DFT results

gas-phase reaction AlH2(MeCp) → AlH3 + cyclo[C(CH2)CHCHCHCH] / RPBE//PBE0-D3(BJ) (remark: the same calculation in ωB97M-V missed its lab check on main-group barriers; the saddle lies below the separated products; a bond opens before this saddle, over an unknown barrier) / activation enthalpy at 298 K (one step): 161.7 kJ/mol
gas-phase reaction SiMe(OMe)3 + H2O → Si(OH)(OMe)3 + CH4 / ωB97M-V//PBE0-D3(BJ) (remark: not checked against measurements; the barrier from the reactants' complex may be much higher) / activation enthalpy at 298 K (one step, from separated reactants): 164.3 kJ/mol / Gibbs energy of activation at 298 K and 1 bar (one step, from separated reactants): 218 kJ/mol / Gibbs energy of activation at 500 K and 1 bar (one step, from separated reactants): 253 kJ/mol / Gibbs energy of activation at 700 K and 1 bar (one step, from separated reactants): 288 kJ/mol
the gas-phase reaction HCHO → CO + H2 / ωB97M-V//PBE0-D3(BJ) (remark: this method missed its lab check on main-group barriers) / activation enthalpy at 298 K (one step): 342.7 kJ/mol
gas-phase reaction Hf(CH3)2Cp2 + Si(OH)(CH3)(OSiH3)2 → Hf(OSi(CH3)(OSiH3)2)(CH3)2Cp + CpH, second reactant: a molecular model of a silanol beside a methyl; surface modeled: a low-k organosilicate / ωB97M-V//ωB97X-D3(BJ) (remark: not checked against measurements; part of the path wasn't followed, so the barrier may be higher) / activation enthalpy at 298 K (from separated reactants, singlet path): 55.9 kJ/mol
gas-phase oxygen transfer Pt(CH3)2(cod) + N2O → PtO(CH3)2(cod) + N2, cod: 1,5-cyclooctadiene / PW6B95-D3(BJ)//ωB97X-D3(BJ) (remark: the same calculation in ωB97M-V missed its lab check on activation energies) / activation enthalpy at 298 K (from separated reactants, singlet path): 198.8 kJ/mol
gas-phase reaction Ru(cymene) + Si(NH2)4 → RuH(NHSi(NH2)3)(cymene), second reactant: a molecular model of an amino group; surface modeled: silicon nitride; cymene: p-cymene / PW6B95-D3(BJ)//ωB97X-D3(BJ) (ωB97X-V for some structures) (remark: not checked against measurements; another of the model's groups binds in the highest saddle, which may lie too low) / activation enthalpy at 298 K (from separated reactants, singlet path): -89.5 kJ/mol
gas-phase ligand exchange between IrCl3 and Si2H6 to form IrHCl2 and SiH3SiH2Cl / PBE0-D3(BJ)//ωB97X-D3(BJ) (remark: not checked against measurements; strong spin-orbit coupling is left out) / activation enthalpy at 298 K (from separated reactants, triplet path): -106.0 kJ/mol
gas-phase protolysis WH2Cp2 + HI → WH2CpI + CpH / PBE0-D3(BJ)//ωB97X-D3(BJ) (remark: the same calculation in ωB97M-V missed its lab check on activation energies; the saddle lies below the separated products) / activation enthalpy at 298 K (from separated reactants, singlet path): 70.3 kJ/mol